Computed values

At the r²SCAN+rVV10 level, trigonal NbV₂Se₆ (P-31m) shows a density of 5.78 g/cm³, an energy above the lowest-energy combination of other phases of 30 meV per atom, a crystal binding energy relative to isolated atoms of 4.54 eV/atom and a N(EF) of 0.38 per eV per atom.
At the r2SCAN level, tetragonal YFeCoB₂ (I-4m2) shows a density of 6.23 g/cm³, an energy above the lowest-energy combination of other phases of 49 meV per atom, a crystal binding energy relative to isolated atoms of 5.60 eV/atom and a N(EF) of 0.22 per eV per atom.
According to r²SCAN+rVV10, orthorhombic Sn₂GeO₆ (Pnnm) has a density of 6.77 g/cm³ and a crystal binding energy relative to isolated atoms of 5.02 eV/atom.
According to r2SCAN, triclinic Au₇Sn₂C (P-1) has a density of 14.19 g/cm³, an energy above the lowest-energy combination of other phases of 45 meV per atom, a crystal binding energy relative to isolated atoms of 3.82 eV/atom and a N(EF) of 0.28 per eV per atom.
At the r2SCAN level, tetragonal NbCrC (P4/nmm) shows a density of 7.19 g/cm³, an energy above the lowest-energy combination of other phases of 43 meV per atom, a crystal binding energy relative to isolated atoms of 6.23 eV/atom and a N(EF) of 0.35 per eV per atom.
According to r2SCAN, tetragonal Fe₆PdCuAl₈ (P4/mmm) has a density of 5.88 g/cm³, an energy above the lowest-energy combination of other phases of 27 meV per atom, a crystal binding energy relative to isolated atoms of 4.35 eV/atom and a N(EF) of 0.47 per eV per atom.
According to r2SCAN, tetragonal Ta₃Mn₃C (P4/mmm) has a density of 12.75 g/cm³, an energy above the lowest-energy combination of other phases of 142 meV per atom, a crystal binding energy relative to isolated atoms of 6.08 eV/atom and a N(EF) of 0.50 per eV per atom.
According to r²SCAN+rVV10, hexagonal Bi₂CrS₄ (P6₃/mmc) has a density of 6.02 g/cm³, an energy above the lowest-energy combination of other phases of 167 meV per atom, a crystal binding energy relative to isolated atoms of 3.51 eV/atom and a N(EF) of 0.23 per eV per atom.
According to r2SCAN, orthorhombic La₂Zn₂BN₃ (Immm) has a density of 5.90 g/cm³, an energy above the lowest-energy combination of other phases of 75 meV per atom, a crystal binding energy relative to isolated atoms of 5.04 eV/atom and a N(EF) of 0.09 per eV per atom.
At the r²SCAN+rVV10 level, Bi2Zn2Mn3In4Te7Se (Pmm2) shows a density of 5.73 g/cm³ and a crystal binding energy relative to isolated atoms of 3.00 eV/atom.
At the r2SCAN level, hexagonal Pd₃B (P6₃22) shows a density of 10.33 g/cm³, a crystal binding energy relative to isolated atoms of 4.87 eV/atom and a N(EF) of 0.343 per eV per atom. In the lab, Pd3B (Pnma) shows a density of 10.925 g/cm³ (X-ray).
At the r2SCAN level, orthorhombic CaRu₂O₆ (Pnma) shows a density of 5.38 g/cm³, an energy above the lowest-energy combination of other phases of -45 meV per atom and a crystal binding energy relative to isolated atoms of 5.18 eV/atom.
According to r2SCAN, monoclinic Tl₂MoSe₄ (P2₁/c) has a density of 6.13 g/cm³, an energy above the lowest-energy combination of other phases of 46 meV per atom and a crystal binding energy relative to isolated atoms of 3.33 eV/atom.
According to r2SCAN, La3Th4Ga3 (P4/mbm) has a density of 8.61 g/cm³, an energy above the lowest-energy combination of other phases of 117 meV per atom, a crystal binding energy relative to isolated atoms of 4.71 eV/atom and a N(EF) of 1.13 per eV per atom.
According to r2SCAN, tetragonal Al₄Si₃ (P-4m2) has a density of 2.62 g/cm³, an energy above the lowest-energy combination of other phases of 150 meV per atom, a crystal binding energy relative to isolated atoms of 3.90 eV/atom and a N(EF) of 0.31 per eV per atom.
At the r²SCAN+U+rVV10 level, YBiCoO6 (P-1) shows a density of 7.07 g/cm³ and an energy above the lowest-energy combination of other phases of 163 meV per atom.
According to r2SCAN, LiSc4AlS8 (F-43m) has a density of 2.69 g/cm³, an energy above the lowest-energy combination of other phases of 22 meV per atom and a crystal binding energy relative to isolated atoms of 5.17 eV/atom.
At the r2SCAN level, monoclinic Sr₃ZrSe₅ (C2/m) shows a density of 4.32 g/cm³, an energy above the lowest-energy combination of other phases of 31 meV per atom and a crystal binding energy relative to isolated atoms of 4.71 eV/atom.
At the r²SCAN+rVV10 level, zinc-blende BeS (F-43m) shows a density of 2.38 g/cm³, an energy above the lowest-energy combination of other phases of -1237 meV per atom and a crystal binding energy relative to isolated atoms of 4.72 eV/atom. Experimentally, BeS (F-43m) has a density of 2.36 g/cm³ (cubic, 298 K) and a cohesive energy of 199.7 kcal/mol.
According to r²SCAN+rVV10, monoclinic Ag₂PtMoTe₆ (P2₁/m) has a density of 8.02 g/cm³, an energy above the lowest-energy combination of other phases of 131 meV per atom, a crystal binding energy relative to isolated atoms of 3.46 eV/atom and a N(EF) of 0.46 per eV per atom.
At the r2SCAN level, tetragonal Ti₄O₄N (I4/m) shows a density of 4.92 g/cm³, an energy above the lowest-energy combination of other phases of 50 meV per atom, a crystal binding energy relative to isolated atoms of 6.64 eV/atom and a N(EF) of 0.25 per eV per atom.
At the r²SCAN+rVV10 level, monoclinic NbP₂Se₇ (C2/m) shows a density of 4.23 g/cm³, an energy above the lowest-energy combination of other phases of 15 meV per atom and a crystal binding energy relative to isolated atoms of 3.62 eV/atom.
According to r2SCAN, monoclinic La₂Rh₃C₂ (P2₁/c) has a density of 8.13 g/cm³, an energy above the lowest-energy combination of other phases of 65 meV per atom, a crystal binding energy relative to isolated atoms of 6.14 eV/atom and a N(EF) of 0.46 per eV per atom.
According to r2SCAN, triclinic ZnPdScF₇ (P1) has a density of 4.45 g/cm³, an energy above the lowest-energy combination of other phases of 19 meV per atom and a crystal binding energy relative to isolated atoms of 4.46 eV/atom.
At the r2SCAN level, rhombohedral Mg₄V₇Tc₅O₂₄ (R3) shows a density of 5.39 g/cm³, an energy above the lowest-energy combination of other phases of 50 meV per atom, a crystal binding energy relative to isolated atoms of 5.81 eV/atom and a N(EF) of 0.19 per eV per atom.
According to r2SCAN, hexagonal LiNbMoB₆ (P-6m2) has a density of 5.55 g/cm³, an energy above the lowest-energy combination of other phases of 5 meV per atom, a crystal binding energy relative to isolated atoms of 6.16 eV/atom and a N(EF) of 0.18 per eV per atom.
At the r2SCAN level, Sr5Ga3TiNb3O18 (P3) shows a density of 5.67 g/cm³, an energy above the lowest-energy combination of other phases of 63 meV per atom and a crystal binding energy relative to isolated atoms of 5.98 eV/atom.
At the r²SCAN+rVV10 level, trigonal Cr₂GeTe₃ (P-31m) shows a density of 6.00 g/cm³, an energy above the lowest-energy combination of other phases of 211 meV per atom, a crystal binding energy relative to isolated atoms of 3.35 eV/atom and a N(EF) of 0.52 per eV per atom.
According to r²SCAN+rVV10, tetragonal MnInAlSe₄ (I-4) has a density of 4.60 g/cm³, an energy above the lowest-energy combination of other phases of 1 meV per atom and a crystal binding energy relative to isolated atoms of 3.83 eV/atom.
At the r2SCAN level, orthorhombic InZr₂TiN₅ (Pnma) shows a density of 5.50 g/cm³, an energy above the lowest-energy combination of other phases of 33 meV per atom and a crystal binding energy relative to isolated atoms of 6.08 eV/atom.
At the r²SCAN+rVV10 level, trigonal LaMnRuO₆ (P312) shows a density of 5.68 g/cm³, an energy above the lowest-energy combination of other phases of -24 meV per atom and a crystal binding energy relative to isolated atoms of 5.76 eV/atom.
At the r²SCAN+rVV10 level, HgNbSe3 (C2) shows a density of 6.45 g/cm³, an energy above the lowest-energy combination of other phases of 73 meV per atom and a crystal binding energy relative to isolated atoms of 3.76 eV/atom.